DFT results

At the DD-PBE0 on HSE06 geometries level, a F-on-O substitution adjacent to a F-on-O substitution (FO–FO) in cubic yttrium oxide (charge +1, spin 1/2, about C1 symmetry, nucleus: O with 4 Y at 2.21 to 2.30 Å, 4.66 Å from the atom with the most spin) (remark: this charge is never the stable one) shows an isotropic ¹⁷O hyperfine coupling a of -14.9 MHz, an axial ¹⁷O hyperfine coupling b (A∥ = a + 2b) of -3.61 MHz and a net spin on the atom (in its Voronoi cell) of 0.070 electrons.
At the HISS level, a near-interface O vacancy in a-SiO$_{2}$/β-Ga$_{2}$O$_{3}$($\bar{2}$01) (1.3 Å into the amorphous SiO2 from interface 2, at a site bonded to 2 Si, Fermi level at the VBM of β-Ga2O3, against O2 molecules) (remark: one site in one model; not checked against measurements) shows a formation energy (charge +2) of -2.45 eV, a formation energy (charge +1) of 1.96 eV and a formation energy (charge 0) of 5.70 eV.
At the RPBE on rescaled r2SCAN geometries level, a freestanding 1.86-nm-thick (100)-oriented thin film of ScAl (No. 221) (11 atomic layers, both faces Al-terminated, 300 K, current along [010]) (remark: not checked against measurements) shows a ballistic conductance per width of 9.61 G₀/nm, a ballistic conductance per cross-sectional area of 0.397 ×10¹⁵ S/m², a ratio to the bulk's ballistic conductance per area of 1.05 and a ratio to the bulk's conductivity (at the same constant relaxation time) of 1.05.
According to r2SCAN+rVV10, a Cl atom (bonded to Ta; Cl-Ta 2.33 Å) of intact adsorbed TaCl5 on clean monoclinic HfO$_{2}$(001) surface (coverage 0.95 per nm²) (remark: the surface is metastable, as it has a lower form; at best metastable, as a reacted form is lower) has a height above the adsorbate-free surface's top heavy atom of 1.7 Å.